First-principles data

We ran r²SCAN+rVV10 on Ti-doped Pbcn Hf0.5Zr0.5O2 (12.5 cat.% Ti) (clamped to the polar phase's (111) plane at +2% biaxial strain, in its own lowest orientation, one quasi-random Hf14Zr14Ti4O64 cell) and found that its Bader charge of Ti (average) is 2.37 e, its Bader charge of Hf (average) is 2.73 e, its Bader charge of Zr (average) is 2.70 e and its Bader charge of O (average) is -1.34 e.

When TiSi (Pnma) is calculated with DFT-r2SCAN, the mean Bader charge on titanium is 1.26 e and the mean Bader charge on silicon is -1.26 e.